{"formula": "short-circuited W(110)/Pca2_1-Hf0.5Zr0.5O2(001)/W(110) heterostructure", "case": "8 cation planes thick, ordered alloy, bcc W strained to fit the film, abrupt single-domain model, polarization counted from cubic fluorite, with Nb in place of the metal of the electrode's first plane at its top interface, polarized toward the top interface", "xc": "LDA on r2SCAN+rVV10 geometries", "remark": "not checked against measurements", "ΔΦ_Bn at the top interface vs. the unmodified interface [eV]": -0.72}
{"formula": "polar Pca2_1 Hf0.5Zr0.5O2(001) slab between the Ti faces of two TiN(111) electrodes shorted together", "case": "8 cation planes thick, ordered alloy, rock-salt TiN strained to fit the film, abrupt single-domain model, polarization counted from cubic fluorite, with W in place of the metal of the electrode's first plane at its top interface, polarized toward the top interface", "xc": "PBEsol on r2SCAN+rVV10 geometries", "remark": "not checked against measurements; the reference film became distorted at an interface", "ΔΦ_Bn at the top interface vs. the unmodified interface [eV]": 1.06}
{"formula": "short-circuited Ru(0001)/Pca2_1-Hf0.5Zr0.5O2(111)/Ru(0001) heterostructure", "case": "6 cation planes thick, ordered alloy, hcp Ru strained to fit the film, abrupt single-domain model, polarization counted from cubic fluorite, with Ta in place of the metal of the electrode's first plane at its top interface, polarized away from the top interface", "xc": "RPBE on r2SCAN+rVV10 geometries", "remark": "not checked against measurements; an electrode reconstructed", "ΔΦ_Bn at the top interface vs. the unmodified interface [eV]": -0.51}